optB88-vdW predicts that orthorhombic gadolinium tritelluride (GdTe3) (Cmcm) has a density ρ of 7.22 g/cm3, a decomposition energy ΔEd (compound minus competing phases) of -28 meV atom⁻¹ and a total density of states (TDOS) at EF of 0.26 per eV per atom.

r2SCAN gives Ti3Ru (Immm) a density ρ of 6.48 g/cm3, a decomposition energy ΔEd (compound minus competing phases) of 4 meV atom⁻¹, a crystal binding energy relative to isolated atoms of 5.52 eV per atom and a total density of states (TDOS) at EF of 1.02 per eV per atom.